Calculated properties

HBr adsorbed on hydroxylated α-quartz SiO2(0001) with 9.7 geminal OH groups per nm², coverage 0.70 × 10¹⁴ cm⁻², molecular state by r2SCAN+rVV10 -> deformation energy of the surface 0.03 eV, ΔE_def of the adsorbate 0.00 eV, adsorbate-slab interaction energy, excluding deformation energies -0.31 eV, nonlocal vdW term of the adsorption energy -0.12 eV, change in vibrational zero-point energy (ZPE) due to adsorption 0.04 eV, maximum adsorbate vibrational wavenumber (harmonic approximation) 2496 1/cm